Co interstitial in a-AlN, q = +2, average of the lowest-energy sites of the cells
functional: r2SCAN
remark: a learned potential made the glass
Bader charge of Co: 0.74 e
net spin moment: 2.3 μB

rhodium monosilicide (Pnma), migration of the Co interstitial, cell setting with b < a < c
functional: r2SCAN
Bader charge of Co (in the lowest state): -0.84 e
magnetic moment of Co (in the lowest state): 1.00 μB
relaxation volume (in the lowest state): 12.2 Å³
shortest Co-Si distance (in the lowest state): 2.11 Å
shortest Co-Rh distance (in the lowest state): 2.50 Å

pristine α-Al₂O₃(0001), Co atom (bonded to 5 C and Co) of intact adsorbed dicobalt hexacarbonyl tert-butylacetylene, surface concentration Γ = 0.73 nm⁻²
functional: r2SCAN on r2SCAN+rVV10 geometries
remark: a bond of the surface opens
Bader charge of Co (ground state): 0.53 e
Bader charge of Co (with the core hole, counting its charge): 0.38 e
adsorbate's gain of Bader electrons with the core hole (which overstates the charge transfer): 0.18

an extra Co atom in amorphous Al3O3N, charge 0, mean over cells' lowest sites
functional: r2SCAN
remark: a learned potential made the glass
Bader charge of Co: -0.07 e
net spin moment: 1 μB

β-Si3N4(0001) with 6.0 NH2 and 6.0 NH per nm², Co atom (in C2CoNO3; bonded to N and 2 C, and to N of the surface) of the adsorbed product of the step Co(CO)3(NO) → Co(CO)2(NO)* + CO, coverage 0.67 per nm²
functional: r2SCAN on r2SCAN+rVV10 geometries
remark: the product may have lower forms
Bader charge of Co (ground state): 0.71 e

clean (0001) surface of cobalt, surface Co atom (bonded to 9 Co, and to B of the adsorbate; level with the adsorbate-free surface's top heavy atom) beside the adsorbed product of the step BH3 → BH2* + H*, surface concentration Γ = 1.19 nm⁻²
functional: r2SCAN on r2SCAN+rVV10 geometries
remark: the product may have lower forms
Bader charge of Co (ground state): -0.01 e
Bader charge of Co (with the core hole, counting its charge): -0.11 e
local spin moment of Co (ground state): 1.71 μB
local spin moment of Co (with the core hole): 0.40 μB

TiSi2 (Cmcm), Co migration by the vacancy mechanism, on Ti's site, paired with a vacancy of Ti, axes a < c < b
functional: r2SCAN
Bader charge of Co (in the lowest state): -2.08 e
magnetic moment of Co (in the lowest state): 0 μB
relaxation volume (in the lowest state): 3.7 Å³
shortest Co-Si distance (in the lowest state): 2.11 Å

ruthenium monosilicide (Pm3̄m), vacancy-mediated migration of Co, substitutional on the Ru site, paired with V_Ru
functional: r2SCAN
Bader charge of Co (in the lowest state): -0.42 e
magnetic moment of Co (in the lowest state): 0 μB
relaxation volume (in the lowest state): -9.0 Å³
shortest Co-Si distance (in the lowest state): 2.44 Å
shortest Co-Ru distance (in the lowest state): 2.86 Å

hafnium(IV) carbide (Fm3̄m), interstitial Co atom
functional: r2SCAN
Bader charge of Co: 0.21 e
magnetic moment of Co: 1.42 μB
relaxation volume: 16.5 Å³
shortest Co-C distance: 2.00 Å
shortest Co-Hf distance: 2.30 Å

hafnium diboride (P6/mmm), substitutional Co impurity at the B site
functional: r2SCAN
Bader charge of Co: -1.03 e
magnetic moment of Co: 0 μB
relaxation volume: 9.3 Å³
shortest Co-B distance: 1.92 Å

Co interstitial in a-Nb₂O₅, q = +2, average of the lowest-energy sites of the cells
functional: r2SCAN
remark: a learned potential made the glass
Bader charge of Co: 1.42 e
net spin moment: 3 μB